{"compound": "amorphous InGaZnO4 with a low mass density of 4.75 g cm⁻³", "system": "Ga atom (bonded to 4 O at 1.83 to 1.91 Å), defect-free, quenched sample 4", "method": "HSE06 on r2SCAN geometries", "remark": "such values missed their lab check; a learned potential made the glass; the sign means little, as η is near 1", "C_Q (e²qQ/h) of ⁷¹Ga [MHz]": -16.4}